DFT results

amorphous InGaZnO4 cooled from the melt at 270 K/ps, Zn atom (bonded to 4 O; 3.74 Å from the defect) at an O vacancy (charge +2; the missing O was bonded to 1 In and 2 Zn; nearest metals Zn at 1.9 Å, Zn at 2.3 Å, In at 2.4 Å, Zn at 3.3 Å and In at 3.3 Å) by r²SCAN (remark: such values missed their lab check; a learned potential made the glass) => ⁶⁷Zn quadrupole coupling constant (C_Q) -21.2 MHz, quadrupolar asymmetry parameter ηQ 0.56